Calculated properties

| compound | method | remark | adatom-surface atom exchange rate per path at 25 °C [s⁻¹] | adatom-surface atom exchange rate per path at 100 °C [s⁻¹] | adatom-surface atom exchange rate per path at 250 °C [s⁻¹] | adatom-surface atom exchange rate per path at 400 °C [s⁻¹] |
|---|---|---|---|---|---|---|
| a single Cu adatom on Cu(100) with Pd in a quarter of its top layer | transition-state theory on r2SCAN+rVV10 | not checked against measurements; the added element's arrangement is assumed; the prefactor is assumed, and may be tenfold off | 0.0017 | 2.1 | 6800 | 600000 |
| a single Ru adatom on Mo(110) with In in a quarter of its top layer | transition-state theory on r2SCAN+rVV10 | not checked against measurements; the added element's arrangement is assumed; the prefactor is assumed, and may be tenfold off | 9e-21 | 2.8e-14 | 6.9e-07 | 0.0086 |
| lone Ru adatom on the Sn-alloyed Ta(110) surface, with Sn in 25% of top-layer sites | transition-state theory on r2SCAN+rVV10 | not checked against measurements; the added element's arrangement is assumed; the prefactor is assumed, and may be tenfold off | 0.00028 | 0.45 | 2000 | 210000 |
| a single Ru adatom on one layer of pseudomorphic Au on W(110) | transition-state theory on PBEsol with r2SCAN+rVV10's prefactor | not checked against measurements; the added element's arrangement is assumed; the prefactor is assumed, and may be tenfold off | 6.3 | 1300 | 620000 | 1.8e+07 |
| a single Cu adatom on one layer of pseudomorphic Ni on Ru(0001) | transition-state theory on RPBE with PBEsol's prefactor | not checked against measurements; the added element's arrangement is assumed; the prefactor is assumed, and may be tenfold off | 0.0042 | 3.8 | 8800 | 650000 |